Computed values

* F12 K2 Mg1 Pd3 [C2/m, monoclinic]: HSE06 calculated E_gap 0.00 eV
* N1 O6 Te1 Y1 [Cmce, orthorhombic]: HSE06 calculated E_gap 4.21 eV
* pentlandite-type Co9Se8: HSE06 calculated E_gap 0.25 eV
* Cu1 La1 O1 S1 [P4/nmm, tetragonal]: HSE06 calculated E_gap 2.89 eV [experiment: band gap = 3.14 eV (tetragonal, direct)]